DFT results

crystal; space group; case; functional; calculated bandgap energy [eV]; measured
K3Sb; P63/mmc; (0001) surface, 21.4 Å film; LDA; 0.44; bulk K3Sb (α, P63/mmc): band gap 1.1 eV